Crystal & Space group & Case & Functional & Remark & Result \\
\hline
Ba$_2$CaTi$_3$O$_9$ & #65 & - & AM05 & - & m$_h$* (harmonic average over directions) 1.113 m₀ \\
LiAgNb$_2$O$_6$ & #146 & biaxially strained by +3.6% in the (0001) plane & DFT-PBE & doubtful & m$_h$* (harmonic average over directions) 2.673 m₀ \\
GeCrTe$_3$ & - & 2D sheet, ε$_{biax}$ = +1.2% in plane & DFT-PBE & doubtful & m$_h$* (harmonic average over directions) 0.263 m₀ \\
WMoO$_4$ & - & 2D sheet & optB88-vdW & - & m$_h$* (harmonic average over directions) 0.799 m₀ \\
Y$_2$AlInN$_4$ & #8 & - & DFT-PBE & doubtful & m$_h$* (harmonic average over directions) 0.612 m₀ \\
Sb$_2$SeTe$_2$ & - & 2D sheet & DFT-PBE & - & m$_h$* (harmonic average over directions) 0.236 m₀ \\
AlB$_3$N$_4$ & #38 & - & rVV10 & doubtful & m$_h$* (harmonic average over directions) 1.345 m₀ \\
GeSi$_2$C$_3$ & #186 & keeping the TiSi$_2$C$_3$ lattice & GLLB-SC & - & m$_h$* (harmonic average over directions) 0.505 m₀ \\
MgCdZn$_2$O$_4$ & #156 & ordering with P3m1 symmetry, 30% of pairs unlike & DFT-PBE & - & m$_h$* (harmonic average over directions) 0.693 m₀ \\
Ba$_2$TiPbO$_6$ & #38 & - & DFT-PBEsol & doubtful & m$_h$* (harmonic average over directions) 0.909 m₀ \\
Sc$_2$Se$_3$ & #166 & - & r2SCAN+rVV10 & - & m$_h$* (harmonic average over directions) 0.682 m₀ \\
La$_2$O$_2$Se & #164 & under uniaxial strain of +1% in the [0001] direction & DFT-PBEsol & - & m$_h$* (harmonic average over directions) 0.918 m₀; energy difference ΔE with respect to the unstrained lattice 0.775 meV per atom; uniaxial stress σ (positive in tension) 1.264 GPa \\
Ba$_2$HfPbO$_6$ & #123 & - & AM05+U & doubtful: the gap is so narrow that the bands may be inverted & m$_h$* (harmonic average over directions) 1.401 m₀ \\
CsGeI2Br & Pmmm & +1% uniaxial strain along [100] & GLLB-SC & - & m$_h$* (harmonic average over directions) 0.417 m₀ \\
ZnLa$_4$HgSe$_8$ & #82 & (001) biaxial strain, ε$_∥$ = +2%, ε$_⊥$ = 0 & DFT-PBE & - & m$_h$* (harmonic average over directions) 0.841 m₀; energy difference ΔE with respect to the unstrained lattice 7.094 meV per atom; direction-averaged in-plane stress σ$_{ip}$ (positive for tension) 1.784 GPa \\
Ag$_2$MgHgAs$_2$S$_6$ & #1 & - & mBJ & - & m$_h$* (harmonic average over directions) 1.323 m₀ \\
VBr$_2$ & #164 & - & DFT (LDA) & not the ground state; doubtful & m$_h$* (harmonic average over directions) 2.102 m₀ \\
In$_2$GaP$_3$ & #8 & chemically ordered, Cm & DFT (r2SCAN) & - & m$_h$* (harmonic average over directions) 0.213 m₀ \\
LuNaSSe & #109 & under uniaxial strain of +1.5% in the [110] direction & PBE+rVV10L & - & m$_h$* (harmonic average over directions) 0.423 m₀ \\
HfZrSi$_2$O$_8$ & #119 & strained +2.25% in shear between [110] and [001] & DFT-PBE & - & m$_h$* (harmonic average over directions) 2.294 m₀; energy difference ΔE with respect to the unstrained lattice 1.818 meV per atom; shear stress τ 2.312 GPa \\
SrBaTi$_2$O$_6$ & #38 & - & DFT-PBE & doubtful & m$_h$* (harmonic average over directions) 1.328 m₀ \\
Sn$_3$GeSi$_2$N$_8$ & #6 & (001) biaxial strain, ε$_∥$ = +2.4%, ε$_⊥$ = 0 & DFT-PBEsol & doubtful & m$_h$* (harmonic average over directions) 1.668 m₀ \\
Li$_2$TaNbO$_6$ & #146 & +2.4% axial strain along [11$\bar{2}$0] at fixed cross-section & DFT-PBEsol & - & m$_h$* (harmonic average over directions) 2.027 m₀; energy difference ΔE with respect to the unstrained lattice 3.499 meV per atom; uniaxial stress σ (positive in tension) 4.910 GPa \\
Al$_2$GeSiO$_7$ & #8 & - & revPBE & doubtful & m$_h$* (harmonic average over directions) 1.944 m₀ \\
Ca$_4$NSbBr$_2$ & #119 & P = 3 GPa & DFT-PBEsol & doubtful & m$_h$* (harmonic average over directions) 0.822 m₀ \\
Ge$_5$SiN$_8$ & #82 & - & r2SCAN+D3(BJ) & doubtful & m$_h$* (harmonic average over directions) 1.447 m₀ \\
NaLiH2 & P4/mmm & +2% biaxial strain in the (001) plane, other dimensions held & PBE+D3(BJ) & - & m$_h$* (harmonic average over directions) 0.698 m₀; energy difference ΔE with respect to the unstrained lattice 1.901 meV per atom; direction-averaged in-plane stress σ$_{ip}$ (positive for tension) 1.453 GPa \\
MgZn$_3$O$_4$ & #156 & biaxially strained by -3.6% in the (11$\bar{2}$0) plane & DFT-PBEsol & - & m$_h$* (harmonic average over directions) 0.764 m₀; energy difference ΔE with respect to the unstrained lattice 15.70 meV per atom; direction-averaged in-plane stress σ$_{ip}$ (positive for tension) -5.277 GPa \\
CsBe2BO3F2 & R32 & - & GLLB-SC & - & m$_h$* (harmonic average over directions) 2.116 m₀ \\
hexagonal BN & - & (0001) biaxial strain, ε$_∥$ = +2.4%, ε$_⊥$ = 0 & rev-vdW-DF2 & doubtful & m$_h$* (harmonic average over directions) 0.964 m₀ \\
YLu$_2$ScO$_6$ & #146 & biaxially strained by +0.5% in the (11$\bar{2}$0) plane & DFT-PBEsol & doubtful & m$_h$* (harmonic average over directions) 1.210 m₀ \\
InScZnO4 & R3m & +2% uniaxial strain along [11-20] & DFT (LDA) & - & m$_h$* (harmonic average over directions) 1.972 m₀; energy difference ΔE with respect to the unstrained lattice 2.111 meV per atom; uniaxial stress σ (positive in tension) 2.853 GPa \\